## C15 ZrV2
DFT (PBEsol) results
near-Fermi-level density of states (DOS, window half-width ≈ 0.4 eV): 1.789 states/eV per atom

## ScHfRu2 in P4/mmm, (110) surface, 9.1 Å film
DFT (PBEsol) results
remark: doubtful: it includes the strain energy of another functional's geometry
surface energy σ: 2.48 J m⁻²